CrCoNi2B4 (Pm) by PBE => mean distance from the Cr site to its 7 nearest neighbours 2.151 Å